crystal & system & method & remark & formation plus migration energy for long-range diffusion, from the lowest-energy site, charge state +1 [eV] \\
\hline
low-density amorphous InGaZnO4 (mass density 5.24 g/cm³) containing an H_i defect & model 4 (168 atoms/cell), Fermi level at EC, reservoir ½H2 & DD-PBE0 & a learned potential made the glass; the activation energy is too high, to judge by measurements; the highest saddle's energy is only estimated & 0.91 \\